Y4Pt4SnGe3 (space group P-43m, #215) by PBEsol (remark: doubtful: the cell and its end members may not have kept one structure) → energy of mixing ΔE_mix (reference states: YPtSn and YPtGe, both in space group F-43m) 9.780 meV/atom